Q: What does HSE06 give for Br on the O site (Br_{O}) in beta-Ga2O3 (charge +2, spin 1/2, on the O site with 3 Ga at a mean 1.91 Å, about C1 symmetry, nucleus: Ga with 6 O at 1.92 to 2.16 Å, 2.16 Å from the atom with the most spin) (remark: this charge is never the stable one; the isotropic part lacks core polarization)?
A: The ⁶⁹Ga A-tensor eigenvalue of least magnitude is -41.5 MHz, the middle principal value of A(⁶⁹Ga) by magnitude is -47.4 MHz and the ⁶⁹Ga principal hyperfine coupling constant (largest in magnitude) is -47.9 MHz.

Task: estimate the HSE06 on r²SCAN geometries result for an O atom (bonded to 2 In, 1 Ga and 1 Zn; 2.79 Å from the defect) at interstitial H (charge +1; as a hydroxyl; nearest metals Ga at 2.3 Å, Ga at 2.6 Å, In at 2.6 Å, In at 3.0 Å and Ga at 3.0 Å) in amorphous phase of In-Ga-Zn-O with 2:3:1 cation stoichiometry (remark: such values missed their lab check; a learned potential made the glass).
Answer: NQCC C_Q for ¹⁷O 1.64 MHz

Task: estimate the PBEsol result for tetragonal P42/nmc ZrO2 co-doped with V on 6.25% of cation sites and N on 3.12% of anion sites (fully relaxed, single Zr30V2O62N2 SQS) (remark: the same calculation in r2SCAN+rVV10 missed its lab check).
Answer: ΔE vs. Pca2_1 3.0 meV per formula unit

Q: What does r²SCAN+rVV10 give for HNMe2 adsorbed on α-cristobalite SiO2(101) with 4.9 Si-H per nm² (adsorbed without dissociation, 0.61/nm²) (remark: not checked against measurements)?
A: The adsorption energy E_ads (negative = exothermic) is -0.43 eV.

Q: What does r²SCAN-D4/SMD//B3LYP-D4 give for aqueous-phase Si–H scission by OH⁻ in the SiH(SiH3)(OH)-H cluster model of Si (3 extra explicit H2O, [etchant] = 1 M, associative alternative to the lowest pathway found) (remark: this method missed its lab check)?
A: The maximum Gibbs energy rise from the reactants or any minimum to a later transition state at 25 °C is 53.6 kJ mol⁻¹.

Task: estimate the harmonic transition-state theory on r²SCAN+rVV10//rev-vdW-DF2 result for the reaction Ti(N(CH3)2)4* → Ti(CH3NCH2)(N(CH3)2)3* + H* on Si-terminated C54-TiSi2(111) precovered with 3.9 N(CH3)2 per nm² (slab cell with a surface area of 1.82 nm²) (remark: the same calculation in rev-vdW-DF2 missed its lab check on clean surfaces' barriers; the search may have missed a lower arrangement of the layer; may be too fast, as any rise to the separated fragments isn't counted).
Answer: base-10 logarithm of the forward reaction rate constant in s⁻¹ at 200 °C -4.2, base-10 logarithm of the forward reaction rate constant in s⁻¹ at 300 °C -1.4, base-10 logarithm of the forward reaction rate constant in s⁻¹ at 400 °C 0.7 and common logarithm of the reaction probability per surface collision from the gas phase at 300 °C, layer blocking not included -14.6

Q: What does r2SCAN give for an In atom (neighbours O at 2.05, 2.05, 2.13, 2.13 and 2.48 Å; nearest metal Zn at 3.21 Å; 3.12 Å from the defect) at interstitial H (charge +1; as a hydroxyl; nearest metals Zn at 2.3 Å, Zn at 2.4 Å, In at 2.7 Å, Zn at 2.9 Å and In at 2.9 Å) in amorphous InZnO_x (In/Zn = 2/1) (remark: not checked against measurements; a learned potential made the glass; without the cell's charged background, about 0.2 eV higher per unit of positive charge; with the core hole its sign may differ)?
A: The initial-state In 1s core-level binding energy shift relative to the In average in the defect-free film is 0.08 eV and the In 1s binding energy shift without final-state effects, relative to the same atom in the absence of the defect is 0.23 eV.

Task: estimate the r²SCAN ΔSCF on r²SCAN+rVV10 geometries result for an N atom (in C4H12NSi; bonded to 2 C and Si) of the adsorbed product of the step Si-H* + SiH2(NEt2)2 → Si-SiH2(NEt2)* + HNEt2 on Si0.5Ge0.5(100)-(2×1), with one H on each dimer atom (coverage 0.82 per nm²) (remark: its lab check passed, but had no case like this; one random arrangement of the alloy; the product may have lower forms).
Answer: N 1s core-level binding energy (CLBE, from the surface's pre-adsorption vacuum level, aligned to one measured peak) 402.76 eV

Q: What does r²SCAN+rVV10//rev-vdW-DF2 give for the reaction Co(CO)4* → Co(CO)3* + CO* on Si-terminated CoSi2(111) precovered with 8.1 Cl per nm² (1.12 nm² cell) (remark: the same calculation in rev-vdW-DF2 missed its lab check on clean surfaces' barriers; the surface itself rearranges)?
A: The ETS − EIS, with the adsorbed reactant as initial state is 1.00 eV and the transition-state energy relative to the gas-phase reactant is 0.60 eV.

Task: estimate the LAK with a full core hole on r²SCAN geometries result for an O atom (neighbours In at 2.07 Å (which has 5 O), In at 2.08 Å (5 O), In at 2.22 Å (6 O)) in In2O3 in the amorphous phase (undefected host, quenched structure no. 7, broadening width 1 eV, energies corrected to reproduce the experimental peak in ZnO) (remark: such values missed their lab check; a learned potential made the glass).
Answer: O K-edge absorption onset at a cross section of 0.25 Mb 530.91 eV, centre of gravity of the oxygen K-edge X-ray absorption spectrum over 528–548 eV 538.00 eV, energy of the 1st of 2 peaks in the oxygen K-edge X-ray absorption spectrum 532.8 eV and energy position of oxygen K-edge XANES peak 2 of 2 537.1 eV

Q: What does CCSD(T)//ωB97X-D3(BJ) give for the reaction TiF4(OH2)(g) + e⁻ → TiF4⁺(g) + H2O(g) + 2e⁻ (remark: not checked against measurements; some of this molecule's thresholds have a large triples correction)?
A: The reaction threshold energy from thermochemistry at 0 K is 14.98 eV.

Q: What does transition-state theory on HSE06-D3(BJ)//r²SCAN+rVV10 with a ωB97M-V cluster correction give for the etch step OH(g) → OH (on the site's own Si and its neighbour Si), with the surface's Si-Si parted (the first reaction of OH• near the Si-Si back bond of (*Si)(*SiH)2Si(OH)) on Si(110) whose top-layer Si atoms each carry one H (1.25 nm² slab cell) (remark: r2SCAN+rVV10 missed its lab check on barriers; a barrierless path may exist; a lower path may exist; another bond may react more easily; semilocal DFT tends to lower or remove radicals' barriers)?
A: The log k (k in s⁻¹) for barrier crossing from the initial state at 25 °C is 10.6, the log k (k in s⁻¹) for barrier crossing from the initial state at 250 °C is 11.4 and the log k (k in s⁻¹) for barrier crossing from the initial state at 600 °C is 11.9.

Q: What does r2SCAN give for a Zn atom (neighbours O at 2.00, 2.02 and 2.06 Å; H at 1.61 Å; nearest metal Zn at 3.07 Å; 1.61 Å from the defect) at an O vacancy with one H 2.4 Å away (charge -1; as H on metal; the missing O was bonded to 2 In and 2 Zn; the metals nearest to the vacant site are In at 1.8 Å, Zn at 2.2 Å, In at 2.4 Å, Zn at 2.4 Å and Zn at 3.5 Å) in amorphous InZnO_x (In/Zn = 1/2) (remark: not checked against measurements; a learned potential made the glass; it may ionize in a larger cell; metals trap two of the electrons, and in HSE06 such forms are almost never as stable as charge +1; without the cell's charged background, about 0.2 eV higher per unit of positive charge; with the core hole its sign may differ)?
A: The initial-state Zn 1s core-level binding energy shift relative to the Zn average in the defect-free film is 0.54 eV and the Zn 1s binding energy shift without final-state effects, relative to the same atom in the absence of the defect is 0.14 eV.

Q: What does harmonic transition-state theory on RPBE//rev-vdW-DF2 give for the reaction Co(acac)2* → Co(acac)* + acac* on Co/Si-terminated CoSi(100) precovered with 14.1 Si per nm² (1.56 nm² cell, acac: acetylacetonate) (remark: the surface itself rearranges; an adsorbed state may be short-lived; DFT didn't follow the whole path; may be too fast, as any rise to the separated fragments isn't counted; the reactant is unbound in this method, so this means little)?
A: The base-10 logarithm of the forward reaction rate constant in s⁻¹ at 200 °C is 8.3, the base-10 logarithm of the forward reaction rate constant in s⁻¹ at 300 °C is 9.2 and the base-10 logarithm of the forward reaction rate constant in s⁻¹ at 400 °C is 9.8.

Q: What does r²SCAN on HSE06 geometries give for a complex of Y on the Hf site and a vacancy on the O sublattice (Y_{Hf}–V_{O}) in ferroelectric orthorhombic HfO2 (charge 0, spin 1/2, on the O site with 3 Hf at a mean 2.10 Å, about C1 symmetry, nucleus: O with 3 Hf at 2.07 to 2.16 Å and 1 Y at 3.01 Å, 4.76 Å from the atom with the most spin) (remark: the electron may be partly the host's own; the sign means little, as η is near 1)?
A: The ¹⁷O NQCC is 1.24 MHz.

Task: estimate the HSE06 ΔSCF on r²SCAN geometries result for an In atom (with a share of the trapped electrons; neighbours O at 2.19, 2.25, 2.27 and 2.27 Å; nearest metal In at 2.98 Å; 2.76 Å from the defect) at interstitial H (charge -1; as a hydroxyl; nearest metals Ga at 2.5 Å, Ga at 2.6 Å, Ga at 2.6 Å, In at 2.8 Å and In at 2.8 Å) in amorphous phase of In-Ga-Zn-O with 3:2:1 cation stoichiometry (remark: not checked against measurements; a learned potential made the glass; it may ionize in a larger cell; metals trap two of the electrons, and in HSE06 such forms are almost never as stable as charge +1; includes a lasting rearrangement of the glass; without the cell's charged background, about 0.2 eV higher per unit of positive charge).
Answer: EB(In 3d) − ⟨EB(In 3d, defect-free film)⟩ -0.32 eV

Q: What does HSE06 on r²SCAN geometries give for an O atom (bonded to 2 In and 1 Zn; 2.80 Å from the defect) at interstitial H (charge -1; as H on metal; nearest metals In at 1.8 Å, Zn at 2.2 Å, In at 2.8 Å, In at 3.2 Å and In at 3.2 Å) in amorphous phase of In-Ga-Zn-O with 10:1:1 cation stoichiometry (remark: such values missed their lab check; a learned potential made the glass; usually not the lowest form at this charge; includes a lasting rearrangement of the glass)?
A: The NQCC C_Q for ¹⁷O is 5.24 MHz.

Q: What does r2SCAN give for W_Ga-H complex near the a-HfO2/a-InGaZnO4 interface (6.1 angstroms inside the InGaZnO4 (amorphous) from interface 1) (remark: one site in one model; one charge is only metastable; includes a wider rearrangement of the stack; an unsure charge correction; not checked against measurements)?
A: The +4/+3 trap level above the valence band edge of amorphous InGaZnO4 is 2.75 eV.

Task: estimate the RPBE on rescaled r²SCAN geometries result for a free-standing 0.48 nm diameter [110] nanowire of OsSi (Pm-3m) (6 atoms per repeat, as Os3Si3) (remark: partly reconstructed from the ideal cut).
Answer: calculated band gap energy Eg 0.08 eV
When undoped OsSi (cubic, P213) is measured, the band gap is 0.34 eV.

Q: What does RPBE give for diffusion of the substitutional S–V_Ir complex along the [1-10]-axis Σ3 (111) symmetric tilt grain boundary of IrAl (CsCl type) (remark: not checked against measurements)?
A: The energy change on moving the defect from bulk IrAl to the boundary (negative if energetically favourable) is -1.43 eV.

Q: What does PBEsol ΔSCF on r²SCAN+rVV10 geometries give for an O atom (in C6H15O3Ti; bonded to C and Ti, and to Ti of the surface) of the adsorbed product of the step O-H* + Ti(OEt)4 → O-Ti(OEt)3* + EtOH on hydroxylated anatase TiO2(001) slab with 4.7 terminally bound OH per nm² of surface (adsorption density 0.78 nm⁻²) (remark: its lab check passed, but had no case like this; the real surface's full reconstruction is left out; the product may have lower forms)?
A: The O 1s core-level binding energy (CLBE, from the surface's pre-adsorption vacuum level, aligned to one measured peak) is 537.05 eV and the oxygen 1s core-electron binding energy shift (ΔCEBE) from the same level in the substrate is 1.36 eV.

Task: estimate the r2SCAN result for a complex of F on the O site and La on the Al site (F_{O}–La_{Al}) in sapphire (Al2O3) (defect charge of -1).
Answer: Q_Al (Bader, single atom at r = 2.0 Å from the defect centre) 2.46 e, Q_Al (Bader, single atom at r = 2.3 Å from the defect centre) 2.45 e, Q_O (Bader, single atom at r = 2.4 Å from the defect centre) -1.62 e, Q_O (Bader, single atom at r = 2.5 Å from the defect centre) -1.62 e, Q_Al (Bader, single atom at r = 2.5 Å from the defect centre) 1.50 e and Q_O (Bader, single atom at r = 2.6 Å from the defect centre) -1.66 e

Q: What does optB86b-vdW on r²SCAN geometries give for Sc on the Ti site (Sc_{Ti}) in Ti2N (P4_2/mnm) (remark: not checked against measurements)?
A: The dissolution energy of Sc with elemental bulk Sc and Ti as reference states is 0.43 eV.

Q: What does rev-vdW-DF2 give for the surface reaction of acac ligands with adsorbed H2O to adsorbed Hacac and OH on Cu(111) (Hacac: acetylacetone (enol), acac: acetylacetonate)?
A: The dTS(O-H), breaking bond is 1.24 angstrom, the forming O-H bond distance at the TS is 1.18 angstrom, the abs(ν_imag) at the TS, rigid slab is 336 cm-1, the transition-state net Bader charge of the adsorbate is -0.70 e and the ZPE(TS) − ZPE(reactant state) is -0.08 eV.

Q: What does HSE06 give for a Br interstitial defect (Br_{i}) in cubic BAs (minimum-energy geometry along the jump path) (remark: a rival form or path lies close; not checked against measurements)?
A: The charge-state -1 relaxation volume, Fermi level pinned to the valence band edge is 27.2 Å^3 and the relaxation volume ΔV_rel of the -1 charge state, Fermi energy at the conduction band edge is 28.3 Å^3.

Task: estimate the r²SCAN+rVV10 result for Hf0.5Zr0.5O2 (Pca2₁) doped with Ce at 6.25% of the cation sublattice (epitaxial constraint: polar phase (001), biaxial strain +3%, orientation of lowest energy for this phase, 1 SQS, Hf15Zr15Ce2O64).
Answer: average Bader charge of Ce 2.42 e, average Bader charge of Hf 2.73 e, average Bader charge of Zr 2.69 e and average Bader charge of O -1.35 e

Q: What does r2SCAN give for Sn diffusion in bulk Ru (remark: this method missed its lab check)?
A: The energy penalty for substitutional occupancy by Sn relative to its most stable state there is 0.00 eV and the energy of the Sn–vacancy pair on the Ru lattice sites above the Sn ground-state configuration there is 2.25 eV.

Task: estimate the r²SCAN ΔSCF on r²SCAN+rVV10 geometries result for a surface Al atom (bonded to 8 Al, and to Ru of the adsorbate; 0.2 Å above the adsorbate-free surface's top heavy atom) beside the adsorbed product of the step RuCp2 → Ru(C5H5)* + C5H5* on pristine Al(111) (adsorption density 0.91 nm⁻²) (remark: its lab check passed, but had no case like this; the product may have lower forms).
Answer: Al 2p3/2 binding energy (referenced to the Fermi level, calibrated to one measured line) 72.78 eV, aluminum 2p3/2 core-electron binding energy shift (ΔCEBE) from the same level in the substrate 0.13 eV, initial-state Al 2p3/2 chemical shift referenced to the substrate signal 0.18 eV and final-state contribution to the Al 2p3/2 core-level shift relative to the substrate peak -0.05 eV

Task: estimate the r²SCAN with a full core hole result for an O atom (neighbours Ga at 1.83 Å (which has 4 O), Ga at 1.85 Å (4 O), Zn at 2.14 Å (4 O); 3.19 Å from the defect) at an O vacancy (charge 0; the missing O was bonded to 1 In and 2 Zn; nearest metals Zn at 1.9 Å, Zn at 2.0 Å, Ga at 2.7 Å, In at 2.7 Å and Zn at 3.5 Å) in amorphous phase of In-Ga-Zn-O with 1:1:2 cation stoichiometry (broadening of 1 eV, energy axis shifted so the ZnO peak matches experiment) (remark: not checked against measurements; a learned potential made the glass).
Answer: peak absorption cross section at the oxygen K edge (1st peak out of 3) 1.22 Mb, O K-edge XAS peak cross-section (peak 2 of 3) 0.63 Mb and σ_abs at the 3rd of 3 O K-edge peaks 0.47 Mb

Q: What does HSE06 on r²SCAN geometries give for GaAlAs2:C (P-4m2, 6.25% of As sites, [C] = 1.4×10²¹ cm⁻³) (non-SOC calculation, ordered alloy host at its undoped r2SCAN lattice constants, periodic neutral impurity array) (remark: this method missed its lab check)?
A: The optical effective mass along c of the undoped host in the rigid-band approximation at the same hole concentration is 0.493 m_0 and the optical mass m*_opt normal to c (undoped host, rigid bands, same hole concentration) is 0.495 m_0.

Q: What does r²SCAN+rVV10 with PBEsol's Born charges and ε∞ give for perovskite SrHfO3 with 1 La for Sr and 1 Na for Sr in 8 formula units (lowest arrangement found, stress-free, space group Pm, pseudocubic axes a ≤ b ≤ c, single domain at 0 K and fixed strain) (remark: this method missed its lab check; its force constants are noisier than usual)?
A: The lowest principal value of the static dielectric constant κ is 25.8, the second-largest eigenvalue of the total (electronic + ionic) dielectric tensor is 26.6 and the ε_static (largest eigenvalue) is 30.1.

Q: What does HSE06 (partly with r²SCAN force constants) + T-matrix give for As on the Al site (As_{Al}) in wurtzite AlN (q = -1, 1 unpaired spin) (remark: not checked against measurements; the defect's scattering is probably a little low; a charged defect's resonance can depend on the cell's size; leaves out scattering by the defect's spin or reorientation; from a small supercell, whose images affect the defect strongly)?
A: The f_res,min from the phonon scattering phase shifts, sharp or broad resonance is 3.1 THz.